Simulation summary

## AlReSi (I4mm)
r2SCAN results
bulk elastic modulus: 224 GPa

## Hf7TaNi4 (Imma)
r2SCAN results
bulk elastic modulus: 144 GPa

## La₆Sr₂₁O₂₆ (P1)
r2SCAN results
bulk elastic modulus: 94 GPa

## IrAc₄CSeI (P3m1)
r2SCAN results
bulk elastic modulus: 48 GPa

## LaAg4Cd7 (I-4)
r2SCAN results
bulk elastic modulus: 74 GPa

## Zr₃Sc₄Mg₂N₉ (Immm)
r2SCAN results
bulk elastic modulus: 214 GPa

## Cs3KO (P63/mmc)
r2SCAN results
bulk elastic modulus: 5 GPa

## PtRuRe₆ (P-6m2)
r2SCAN results
bulk elastic modulus: 365 GPa

## alpha-SnO (P4/nmm)
PBEsol results
bulk elastic modulus: 41 GPa
experimental value: bulk modulus = 35 GPa

## AuTcSc₂ (P4/mmm)
r2SCAN results
bulk elastic modulus: 125 GPa

## ScBe2B (Cmcm)
r2SCAN results
bulk elastic modulus: 131 GPa

## SrCrO₄ (strontium chromate) (P2₁/c)
r2SCAN results
bulk elastic modulus: 61 GPa

## GaN (gallium nitride) (Pm-3n)
r2SCAN results
bulk elastic modulus: 157 GPa
experimental value: GaN (wurtzite, P63mc): bulk modulus = 204 GPa

## AlGa₂Ni₂ (P-3m1)
r2SCAN results
bulk elastic modulus: 145 GPa

## HgSb₂ (P-3m1)
r²SCAN+rVV10 results
bulk elastic modulus: 34 GPa

## AgSe (Pa-3)
r2SCAN results
bulk elastic modulus: 52 GPa